| formula | space group | case | functional | remark | ionization potential (IP) [eV] |
|---|---|---|---|---|---|
| ordered Sn0.5Ge0.5(11-20) slab | R-3m, no. 166 | 8.5 Å film, hydrogen-capped | DFT (LDA) | - | 4.59 |
| chalcopyrite-type zinc germanium diphosphide(110) slab | - | 7.8 Å film | HSE03 | - | 5.67 |
| scheelite-type CaZnF4(001) slab | - | 11.0 Å film | DFT-PBEsol | - | 8.29 |
| MoSSe | - | 2D sheet | DFT (LDA) | - | 5.69 |
| Bi3SbSe3Te3 | Pm, no. 6 | 2D sheet, 1 layer | PBE+D3(BJ) | - | 5.24 |
| ordered InSe0.5S0.5 | P-3m1, no. 164 | 2D sheet, 2 layers | DFT (r2SCAN) | - | 6.23 |
| wurtzite magnesium telluride(10-10) slab | - | 8.0 Å film | DFT-PBE | - | 5.83 |
| baddeleyite (zirconium(IV) oxide) | - | (010)-oriented surface, 5.2 Å film | PBE0@PBE | - | 5.45 |
| MgMnS2 | Cm | (010) surface, 7.3 Å film | SCAN | not the ground state | 5.52 |
| ordered Sn0.25Si0.75(100) slab | Pmn2_1, no. 31 | 6.0 Å film, hydrogen-capped | HSE06@PBE | - | 5.13 |
| HfTeS | - | 2D sheet | DFT-PBEsol | - | 5.09 |
| Sn2S3Se | Pmc21 | sheet, 1 layer | revPBE+D3(BJ) | doubtful | 6.43 |
| Sc2Ge2S5 | P-3m1, no. 164 | 2D sheet, 1 layer | HSE03 | - | 6.22 |
| diaspore (HAlO2) | - | (010)-oriented surface, 4.3 Å film | DFT-PBEsol | - | 8.47 |
| ZrSSe | P3m1, no. 156 | 2D sheet, 4 layers | HSE06@PBE | doubtful | 6.11 |
| ScHO2 | Cmc2_1, no. 36 | 2D sheet, 1 layer | DFT (LDA) | - | 5.42 |